When CoCu (space group #156) (at the lattice parameters of RhCo) is calculated with DFT (LDA), the magnetic moment is 0.8 μB per atom. When FeCo2 (space group C2/m) (-1.5% biaxial strain in the (001) plane) is calculated with PW91, the magnetic moment is 1.9 μB per atom.